First-principles data

[DFT (PBEsol)] polar orthorhombic (Pca21) HfO2, (011) film at -3% biaxial strain, uniform polarization reversal through the tetragonal structure (remark: the same calculation in r2SCAN+rVV10 missed its lab check; real films switch at far lower fields): intrinsic coercive field from the maximum slope of the switching path, forward = 17.3 MV/cm, intrinsic coercive field from the maximum slope of the switching path, backward = 17.0 MV/cm
[RPBE//rev-vdW-DF2] rock-salt CHf (remark: not checked against measurements): ΔHf = -0.89 eV atom⁻¹; vs experimental value: formation enthalpy -227 kJ/mol (298 K, combustion calorimetry)
[r2SCAN meta-GGA] 4H-CSi (space group P6₃mc, no. 186), B_C defect, in its lowest form at each charge (remark: not checked against measurements): relaxation volume in charge state -1 with the Fermi level at the valence band maximum = 5.2 Å3, Ω_rel for q = -1 with EF at the conduction-band minimum = 4.9 Å3, change in formation energy per unit tensile biaxial strain in the (001) plane for charge state -1 with the Fermi level at the valence band maximum = -102 meV/%, dE_f/dε (uniaxial stress ∥ [100], tensile ε > 0, q = -1, EF = E_VBM) = -41 meV/%
[LAK on r2SCAN geometries] amorphous In-Ga oxide (In:Ga = 1:1), O atom (bonded to 1 In and 2 Ga; 2.82 Å from the defect) at an O vacancy (charge 0; the missing O was bonded to 3 In and 1 Ga; nearest metals Ga at 1.7 Å, In at 2.0 Å, In at 2.5 Å, In at 2.7 Å and In at 3.2 Å) (remark: such values missed their lab check; a learned potential made the glass; it may ionize in a larger cell): C_Q(¹⁷O) = 3.76 MHz
[RPBE] interstitial N at the (211) twin boundary in θ-CuAl2, one solute atom per 0.74 nm² (remark: not checked against measurements): ΔW_sep per solute atom (Rice-Wang), solute at the most stable site of either fracture surface, negative for embrittlement = 0.32 eV
[HSE06 (partly with r2SCAN force constants) + T-matrix and Boltzmann transport] BN (space group F-43m, no. 216), H_N defect, charge +2, no free-carrier scattering (remark: the same calculation in r2SCAN missed its lab check on dopants that give free carriers; the defect's scattering is probably a little low; from a small supercell, whose images affect the defect strongly; rough, as a distortion around the defect is nearly unstable): defect concentration for a 10% reduction in lattice thermal conductivity at 300 K = 4e+18 per cm³, defect concentration for a 50% reduction in lattice thermal conductivity at 300 K = 6.1e+19 per cm³
[r2SCAN+rVV10 with PBEsol's Born charges and ε∞] rutile TiO₂ with 2 Al_Ti and 1 V_O per 16-f.u. cell, lowest arrangement found, (100) film at 0% biaxial strain, space group Fmm2, the ideal rutile cell's axes, single domain at 0 K and fixed strain (remark: this method missed its lab check; functionals give different space groups; the cell is polar, so this may be a frozen ferroelectric's response; undoped rutile TiO2 comes out much too soft): mean static dielectric constant ε0 = 381, total (electronic + ionic) out-of-plane dielectric constant = 94.9, static dielectric constant ε0 in the a direction = 95.5, b-axis static k value = 95.5, εc(0) = 950
[HSE06 ΔSCF on r2SCAN+rVV10 geometries] amorphous SiO₂ with 4.1 Si-CH₃ groups/nm², C atom (in a molecule with no bond to the surface; bonded to 2 H, N and C; one of 4 alike) of intact adsorbed SiH2(NEt2)2, coverage 0.69 per nm² (remark: not checked against measurements; one small patch, and a learned potential made the glass): core-level C 1s binding-energy shift (relative to C bonded to 2 H, N and C in gaseous SiH2(NEt2)2) = -1.13 eV
[PBEsol + Boltzmann transport with a constant mean free path] C11b PdTi₂, r2SCAN structure (remark: the same calculation in r2SCAN missed its lab check): apparent carrier density 1/(e·abs(⟨RH⟩)) at 295 K = 30.4 ×10²² cm⁻³, Hall-effect mobility at 295 K per nm of carrier mean free path = 0.184 cm²/Vs
[HSE06 + Boltzmann transport with a constant mean free path] CoGa₈Lu₂ (space group P4/mmm, no. 123), r2SCAN structure (remark: the same calculation in r2SCAN missed its lab check; so anisotropic that a polycrystal's value can lie far from the mean): apparent carrier density 1/(e·abs(⟨RH⟩)) at 295 K = 2.01 ×10²² cm⁻³, Hall-effect mobility at 295 K per nm of carrier mean free path = 2.22 cm²/Vs
[r2SCAN+rVV10//rev-vdW-DF2] SiCl adsorbed on Ir(111), 1.03 nm² cell: average formation energy per adsorbate at a coverage of 7.8 nm⁻², relative to gas-phase SiH₄, HCl and H₂ = -3.11 eV, average formation energy per adsorbate at a coverage of 8.7 nm⁻², relative to gas-phase SiH₄, HCl and H₂ = -2.90 eV, average formation energy per adsorbate at a coverage of 9.7 nm⁻², relative to gas-phase SiH₄, HCl and H₂ = -2.66 eV
[LAK on r2SCAN geometries] a-InGaZnO (In:Ga:Zn = 1:1:4), O atom (bonded to 1 Ga and 2 Zn; 3.01 Å from the defect) at an O vacancy (charge +2; the missing O was bonded to 4 Zn; nearest metals Zn at 2.0 Å, Zn at 2.1 Å, Zn at 2.2 Å, Zn at 2.8 Å and Zn at 3.3 Å) (remark: such values missed their lab check; a learned potential made the glass): C_Q(¹⁷O) = 2.84 MHz
[r2SCAN+rVV10] β-Si3N4(0001) with 6.0 OH and 6.0 NH per nm², reaction O-[C4H12NSi]* + HfCl4 → O-HfCl3* + [C4H12NSi]Cl at a full inhibitor layer of bis(dimethylamino)dimethylsilane (bound by SiMe2(NMe2)2 + H* → SiC4H12N* + C2H7N; 2.0 per nm²), less one molecule per cell,, 1.50 nm² cell (remark: the slab has a lower form): d(Si–Cl) of the reacting pair at the TS = 2.80 Å, d(Hf–O) of the reacting pair at the TS = 2.26 Å, d(Si–O) of the reacting pair at the TS = 2.49 Å, d(Hf–Cl) of the reacting pair at the TS = 2.42 Å
[DD-RSH-CAM] monoclinic As₂Se₃, Oᵢ defect (remark: a further charge may be stable; a lower state may be missing; this method missed its lab check): most positive stable charge state = 0.00 e, lowest stable defect charge state = -2 e
[RPBE//r2SCAN+rVV10] fluorinated bixbyite In2O3(111), with 3.4 F per nm², reaction In(CH3)2* + F* → In vacancy + InF(CH3)2(g) at a top In atom (originally bonded to 3 O and 3 F), 1.78 nm² cell (remark: not checked against measurements; a state may be metastable): E_des of the etch product = 1.07 eV
[transition-state theory on HSE06-D3(BJ)//r2SCAN+rVV10] amorphous WO3 with 4.1 OH per nm² (a model of tungsten's native oxide), reaction O-H* + MoO2Cl2 → O-MoO2Cl* + HCl at a full inhibitor layer of acetic acid (bound by AcOH + OH* → C2H3O2* + H2O; 3.4 per nm²), less one molecule per cell,, 1.46 nm² cell, gas at 10 Pa (remark: not checked against measurements; one patch of a glass that a learned potential made; with estimated vibrations): Arrhenius activation energy referenced to the adsorbed state at 400 °C = 1.14 eV, log k (base 10, k in s⁻¹) for the surface reaction from the adsorbed state at 400 °C = 4.7, decadic logarithm of the reverse reaction rate constant, k in s⁻¹, at 400 °C = 10.8, log10 of the reaction probability per surface collision at 400 °C = -5.5